Calculated properties

| compound | symmetry | case | theory | calculated lowest direct bandgap [eV] |
|---|---|---|---|---|
| MgCN2 | R-3m | -1% uniaxial strain along [0001] | GW (G0W0 from PBE) | 6.502 |